Crystal & Space group & Case & Method & Remark & Result \\
\hline
o-HfO$_2$ & No. 29 & Y incorporated on the Hf sublattice next to an O vacancy defect (Y$_{\mathrm{Hf}}$–Vac$_{\mathrm{O}}$), minimum-energy configuration at every charge state & HSE & not checked against measurements & change in charged-state formation energy at E$_F$ = VBM, q = -1, hydrostatic ΔV/V = -1.5% 100 meV; change in charged-state formation energy at E$_F$ = VBM, q = -1, hydrostatic ΔV/V = +1.5% -100 meV; formation energy at -2% (001) biaxial strain relative to the unstrained crystal, charge state -1, Fermi level at the valence band maximum 152 meV; formation energy at +2% (001) biaxial strain relative to the unstrained crystal, charge state -1, Fermi level at the valence band maximum -206 meV; formation energy relative to the unstrained crystal at -1% strain under [100] uniaxial stress, charge -1, Fermi energy at the valence band edge 0 meV; formation energy relative to the unstrained crystal at +1% strain under [100] uniaxial stress, charge -1, Fermi energy at the valence band edge -4 meV \\
α-Al$_2$O$_3$ & - & La incorporated on the Al sublattice (La$_{\mathrm{Al}}$), minimum-energy configuration at every charge state & HSE & the supercell may bias an open shell's anisotropy; not checked against measurements & change in charged-state formation energy at E$_F$ = VBM, q = +2, hydrostatic ΔV/V = -1.5% 487 meV; change in charged-state formation energy at E$_F$ = VBM, q = +2, hydrostatic ΔV/V = +1.5% -481 meV; formation energy at -2% (001) biaxial strain relative to the unstrained crystal, charge state +2, Fermi level at the valence band maximum 1240 meV; formation energy at +2% (001) biaxial strain relative to the unstrained crystal, charge state +2, Fermi level at the valence band maximum -790 meV; formation energy at -1% strain under [100] uniaxial stress relative to the unstrained crystal, charge state +2, energetically most favourable orientation, Fermi level at the valence band maximum 180 meV; formation energy at +1% strain under [100] uniaxial stress relative to the unstrained crystal, charge state +2, energetically most favourable orientation, Fermi level at the valence band maximum -160 meV \\
HfZrO$_4$ & No. 7 & Ta incorporated on the Hf sublattice next to an O self-interstitial (Ta$_{\mathrm{Hf}}$–O$_{\mathrm{i}}$), ordered alloy, ground-state structure in each charge state & HSE & not checked against measurements & change in charged-state formation energy at E$_F$ = VBM, q = -1, hydrostatic ΔV/V = -1.5% 35 meV; change in charged-state formation energy at E$_F$ = VBM, q = -1, hydrostatic ΔV/V = +1.5% -44 meV; formation energy at +2% (001) biaxial strain relative to the unstrained crystal, charge state -1, Fermi level at the valence band maximum 70 meV; formation energy relative to the unstrained crystal at -1% strain under [100] uniaxial stress, charge -1, Fermi energy at the valence band edge -54 meV; formation energy relative to the unstrained crystal at +1% strain under [100] uniaxial stress, charge -1, Fermi energy at the valence band edge 37 meV \\
zincite (ZnO) & - & Re incorporated on the Zn sublattice (Re$_{\mathrm{Zn}}$), minimum-energy configuration at every charge state & HSE & not checked against measurements & change in charged-state formation energy at E$_F$ = VBM, q = +3, hydrostatic ΔV/V = -1.5% 241 meV; change in charged-state formation energy at E$_F$ = VBM, q = +3, hydrostatic ΔV/V = +1.5% -241 meV; formation energy at -2% (001) biaxial strain relative to the unstrained crystal, charge state +3, Fermi level at the valence band maximum 502 meV; formation energy at +2% (001) biaxial strain relative to the unstrained crystal, charge state +3, Fermi level at the valence band maximum -554 meV; formation energy at -1% strain under [100] uniaxial stress relative to the unstrained crystal, charge state +3, energetically most favourable orientation, Fermi level at the valence band maximum 123 meV; formation energy at +1% strain under [100] uniaxial stress relative to the unstrained crystal, charge state +3, energetically most favourable orientation, Fermi level at the valence band maximum -27 meV \\
C-type Sc$_2$O$_3$ & - & N incorporated on the O sublattice next to Zr incorporated on the Sc sublattice (N$_{\mathrm{O}}$–Zr$_{\mathrm{Sc}}$), minimum-energy configuration at every charge state & HSE & the supercell may bias an open shell's anisotropy; not checked against measurements & change in charged-state formation energy at E$_F$ = VBM, q = +1, hydrostatic ΔV/V = -1.5% 72 meV; change in charged-state formation energy at E$_F$ = VBM, q = +1, hydrostatic ΔV/V = +1.5% -69 meV; change in defect formation energy at -2% biaxial strain in the (001) plane, most favorable orientation, charge state +1, Fermi level at the VBM 113 meV; change in defect formation energy at +2% biaxial strain in the (001) plane, most favorable orientation, charge state +1, Fermi level at the VBM -50 meV; formation energy at -1% strain under [110] uniaxial stress relative to the unstrained crystal, charge state +1, energetically most favourable orientation, Fermi level at the valence band maximum 25 meV; formation energy at +1% strain under [110] uniaxial stress relative to the unstrained crystal, charge state +1, energetically most favourable orientation, Fermi level at the valence band maximum -16 meV \\
rutile SnO$_2$ & No. 136 & Nb incorporated on the Sn sublattice (Nb$_{\mathrm{Sn}}$), minimum-energy configuration at every charge state & HSE & not checked against measurements & change in charged-state formation energy at E$_F$ = VBM, q = +1, hydrostatic ΔV/V = -1.5% -48 meV; change in charged-state formation energy at E$_F$ = VBM, q = +1, hydrostatic ΔV/V = +1.5% 47 meV; formation energy at -2% (001) biaxial strain relative to the unstrained crystal, charge state +1, Fermi level at the valence band maximum -73 meV; formation energy at +2% (001) biaxial strain relative to the unstrained crystal, charge state +1, Fermi level at the valence band maximum 48 meV; formation energy relative to the unstrained crystal at -1% strain under [100] uniaxial stress, charge +1, Fermi energy at the valence band edge -9 meV; formation energy relative to the unstrained crystal at +1% strain under [100] uniaxial stress, charge +1, Fermi energy at the valence band edge 4 meV \\
sinoite (Si$_2$N$_2$O) & - & B incorporated on the Si sublattice next to P incorporated on the Si sublattice (B$_{\mathrm{Si}}$–P$_{\mathrm{Si}}$), minimum-energy configuration at every charge state & HSE & the supercell may bias an open shell's anisotropy; not checked against measurements & change in charged-state formation energy at E$_F$ = VBM, q = +1, hydrostatic ΔV/V = -1.5% -225 meV; change in charged-state formation energy at E$_F$ = VBM, q = +1, hydrostatic ΔV/V = +1.5% 226 meV; formation energy at -2% (001) biaxial strain relative to the unstrained crystal, charge state +1, Fermi level at the valence band maximum -555 meV; formation energy relative to the unstrained crystal at -1% strain under [100] uniaxial stress, charge +1, Fermi energy at the valence band edge -125 meV; formation energy relative to the unstrained crystal at +1% strain under [100] uniaxial stress, charge +1, Fermi energy at the valence band edge 125 meV \\
zinc-blende GaAs & - & Ga-on-As antisite next to O incorporated on the As sublattice (Ga$_{\mathrm{As}}$–O$_{\mathrm{As}}$), minimum-energy configuration at every charge state & HSE & - & change in charged-state formation energy at E$_F$ = VBM, q = -1, hydrostatic ΔV/V = -1.5% -79 meV; change in charged-state formation energy at E$_F$ = VBM, q = -1, hydrostatic ΔV/V = +1.5% 68 meV; change in defect formation energy at -2% biaxial strain in the (001) plane, most favorable orientation, charge state -1, Fermi level at the VBM -297 meV; change in defect formation energy at +2% biaxial strain in the (001) plane, most favorable orientation, charge state -1, Fermi level at the VBM -88 meV; formation energy at -1% strain under [110] uniaxial stress relative to the unstrained crystal, charge state -1, energetically most favourable orientation, Fermi level at the valence band maximum -124 meV; formation energy at +1% strain under [110] uniaxial stress relative to the unstrained crystal, charge state -1, energetically most favourable orientation, Fermi level at the valence band maximum -58 meV \\
quartz (SiO$_2$) & No. 154 & Hf incorporated on the Si sublattice next to Hf incorporated on the Si sublattice (Hf$_{\mathrm{Si}}$–Hf$_{\mathrm{Si}}$), minimum-energy configuration at every charge state & HSE & the pair may not be bound; not checked against measurements & ΔE$_f$ (q = 0) at a hydrostatic volume change ΔV/V$_0$ = -1.5% 132 meV; ΔE$_f$ (q = 0) at a hydrostatic volume change ΔV/V$_0$ = +1.5% -125 meV; formation energy at -2% (001) biaxial strain relative to the unstrained crystal, q = 0 350 meV; formation energy at +2% (001) biaxial strain relative to the unstrained crystal, q = 0 -319 meV; strain-induced shift in formation energy for the lowest-energy defect orientation, uniaxial stress along [100], -1% strain, q = 0 55 meV; strain-induced shift in formation energy for the lowest-energy defect orientation, uniaxial stress along [100], +1% strain, q = 0 -122 meV \\
monoclinic Ga$_2$O$_3$ & - & Zn incorporated on the Ga sublattice next to a Ga self-interstitial (Zn$_{\mathrm{Ga}}$–Ga$_{\mathrm{i}}$), minimum-energy configuration at every charge state & HSE & not checked against measurements & change in charged-state formation energy at E$_F$ = VBM, q = +2, hydrostatic ΔV/V = -1.5% 264 meV; change in charged-state formation energy at E$_F$ = VBM, q = +2, hydrostatic ΔV/V = +1.5% -256 meV; formation energy at -2% (001) biaxial strain relative to the unstrained crystal, charge state +2, Fermi level at the valence band maximum 308 meV; formation energy at +2% (001) biaxial strain relative to the unstrained crystal, charge state +2, Fermi level at the valence band maximum -223 meV; formation energy relative to the unstrained crystal at -1% strain under [100] uniaxial stress, charge +2, Fermi energy at the valence band edge 107 meV; formation energy relative to the unstrained crystal at +1% strain under [100] uniaxial stress, charge +2, Fermi energy at the valence band edge -109 meV \\
rutile GeO$_2$ & No. 136 & vanadium incorporated on the Ge sublattice, minimum-energy configuration at every charge state & HSE & the supercell may bias an open shell's anisotropy; not checked against measurements & ΔE$_f$ (q = 0) at a hydrostatic volume change ΔV/V$_0$ = -1.5% 28 meV; ΔE$_f$ (q = 0) at a hydrostatic volume change ΔV/V$_0$ = +1.5% -25 meV; formation energy at -2% (001) biaxial strain relative to the unstrained crystal, q = 0 7 meV; formation energy at +2% (001) biaxial strain relative to the unstrained crystal, q = 0 14 meV; formation energy relative to the unstrained crystal at -1% strain under [100] uniaxial stress, defect charge 0 0 meV; formation energy relative to the unstrained crystal at +1% strain under [100] uniaxial stress, defect charge 0 1 meV \\
beta-Si$_3$N$_4$ & No. 176 & C incorporated on the N sublattice next to C incorporated on the Si sublattice (C$_{\mathrm{N}}$–C$_{\mathrm{Si}}$), minimum-energy configuration at every charge state & HSE & not checked against measurements & change in charged-state formation energy at E$_F$ = VBM, q = -1, hydrostatic ΔV/V = -1.5% -42 meV; change in charged-state formation energy at E$_F$ = VBM, q = -1, hydrostatic ΔV/V = +1.5% 31 meV; formation energy at -2% (001) biaxial strain relative to the unstrained crystal, charge state -1, Fermi level at the valence band maximum 100 meV; formation energy at +2% (001) biaxial strain relative to the unstrained crystal, charge state -1, Fermi level at the valence band maximum -207 meV; formation energy at -1% strain under [100] uniaxial stress relative to the unstrained crystal, charge state -1, energetically most favourable orientation, Fermi level at the valence band maximum -45 meV; formation energy at +1% strain under [100] uniaxial stress relative to the unstrained crystal, charge state -1, energetically most favourable orientation, Fermi level at the valence band maximum -80 meV \\
bixbyite In$_2$O$_3$ & - & Hf incorporated on the In sublattice next to an O self-interstitial (Hf$_{\mathrm{In}}$–O$_{\mathrm{i}}$), minimum-energy configuration at every charge state & HSE & not checked against measurements & change in charged-state formation energy at E$_F$ = VBM, q = -1, hydrostatic ΔV/V = -1.5% 107 meV; change in charged-state formation energy at E$_F$ = VBM, q = -1, hydrostatic ΔV/V = +1.5% -104 meV; change in defect formation energy at -2% biaxial strain in the (001) plane, most favorable orientation, charge state -1, Fermi level at the VBM 132 meV; change in defect formation energy at +2% biaxial strain in the (001) plane, most favorable orientation, charge state -1, Fermi level at the VBM -163 meV; formation energy at -1% strain under [110] uniaxial stress relative to the unstrained crystal, charge state -1, energetically most favourable orientation, Fermi level at the valence band maximum -10 meV; formation energy at +1% strain under [110] uniaxial stress relative to the unstrained crystal, charge state -1, energetically most favourable orientation, Fermi level at the valence band maximum -55 meV \\
4H-SiC & - & As incorporated on the Si sublattice next to a Si vacancy defect (As$_{\mathrm{Si}}$–Vac$_{\mathrm{Si}}$), minimum-energy configuration at every charge state & HSE & not checked against measurements & change in charged-state formation energy at E$_F$ = VBM, q = -2, hydrostatic ΔV/V = -1.5% 122 meV; change in charged-state formation energy at E$_F$ = VBM, q = -2, hydrostatic ΔV/V = +1.5% -132 meV; formation energy at -2% (001) biaxial strain relative to the unstrained crystal, charge state -2, Fermi level at the valence band maximum 46 meV; formation energy at +2% (001) biaxial strain relative to the unstrained crystal, charge state -2, Fermi level at the valence band maximum -547 meV; formation energy at -1% strain under [100] uniaxial stress relative to the unstrained crystal, charge state -2, energetically most favourable orientation, Fermi level at the valence band maximum -109 meV; formation energy at +1% strain under [100] uniaxial stress relative to the unstrained crystal, charge state -2, energetically most favourable orientation, Fermi level at the valence band maximum -166 meV \\
cubic C & No. 227 & substitutional Ge impurity next to a substitutional N impurity (Ge$_{\mathrm{C}}$–N$_{\mathrm{C}}$), minimum-energy configuration at every charge state & HSE & - & ΔE$_f$ (q = 0) at a hydrostatic volume change ΔV/V$_0$ = -1.5% 543 meV; ΔE$_f$ (q = 0) at a hydrostatic volume change ΔV/V$_0$ = +1.5% -530 meV; change in defect formation energy at -2% biaxial strain in the (001) plane, most favorable orientation, charge state 0 1045 meV; change in defect formation energy at +2% biaxial strain in the (001) plane, most favorable orientation, charge state 0 -1354 meV; strain-induced shift in formation energy for the lowest-energy defect orientation, uniaxial stress along [110], -1% strain, q = 0 246 meV; strain-induced shift in formation energy for the lowest-energy defect orientation, uniaxial stress along [110], +1% strain, q = 0 -428 meV \\